compound & space group & method & computed lowest direct bandgap [eV] & D_calc [g cm⁻³] & energy relative to the most stable decomposition products [meV atom⁻¹] \\
\hline
Cs2BiCu3S4 & P213 & r²SCANh & 2.97 & 4.29 & 61 \\